DFT results

At the r2SCAN meta-GGA level, the neutral Li self-interstitial in ordered Na0.5Li0.5YF4 in Cmcm, no. 63 (cell size N_atoms = 24) shows a highest spin moment of any atom of 0.090 μ_B. At the DFT (PBEsol) level, CrLiSe2(11-20) in R-3m, no. 166 (7.3 Å thick) shows a highest spin moment of any atom of 2.937 μ_B.